Simulation summary

Calculations on gas-phase ligand exchange between WCl$_6$ and BH$_3$ to form WHCl$_5$ and BH$_2$Cl with PW6B95-D3(BJ) on a saddle from the learned potential OrbMol-v2 (remark: not checked against measurements; DFT didn't confirm this saddle) yield an electronic energy of the transition state for step 2 of 2 on the singlet pathway relative to the separated reactants of -36.9 kJ mol⁻¹.
With harmonic transition-state theory on RPBE//rev-vdW-DF2, we obtain for scission of CH$_3$N* into CH$_2$N* and H* on the (100) face of the δ phase of Ni$_2$Si terminated by Ni (axes b < a < c) a log10 of the forward rate constant in s⁻¹ at 200 °C of 5.1, a log10 of the forward rate constant in s⁻¹ at 300 °C of 6.4, a log10 of the forward rate constant in s⁻¹ at 400 °C of 7.4 and a log10 of the backward rate constant in site⁻¹ s⁻¹ at 300 °C and unit coverages of 7.4.
Calculations on the reaction RuCl* + H* → Ru* + HCl* on Ru/Si-terminated CsCl-type RuSi(110) with harmonic transition-state theory on rev-vdW-DF2 (remark: this method missed its lab check on barriers) yield a log10 of the forward reaction rate per site in s⁻¹ at unit coverages and 200 °C of -3.3, a log10 of the forward reaction rate per site in s⁻¹ at unit coverages and 300 °C of -0.4, a log10 of the forward reaction rate per site in s⁻¹ at unit coverages and 400 °C of 1.7 and a log10 of the backward rate constant in site⁻¹ s⁻¹ at 300 °C and unit coverages of 12.7.
Calculations on the reaction H* + H* → H2(g) (recombinative desorption) at neighbouring atoms of two dimers in one row (Si-H and Si-H) on H-covered Si(001)-2×1, with one Ge atom in the nearest like top site that isn't bonded to the site (2.36 nm² cell) with HSE06-D3(BJ)//r2SCAN+rVV10 (remark: not checked against measurements) yield an energy change of reaction, final state = separated products of 2.33 eV, a ΔE(ads. products), pre-desorption reaction energy of 2.26 eV and a desorption energy of the gas-phase product of 0.08 eV.